ordered AlSb₀.₁₂₅As₀.₈₇₅ in F4̄3m, chromium dopant on an aluminum site, ordered alloy, 16e, local environment 3As+1Sb, average bond 2.49 Å
functional: HSE06
distance from the Cr atom to its nearest neighbour, As (charge +1): 2.45 Å
displacement of the Cr atom from the lattice site (charge +1): 0.12 Å
distance from the Cr atom to its nearest neighbour, As (charge 0): 2.47 Å
displacement of the Cr atom from the lattice site (charge 0): 0.19 Å
distance from the Cr atom to its nearest neighbour, As (charge -1): 2.49 Å
displacement of the Cr atom from the lattice site (charge -1): 0.19 Å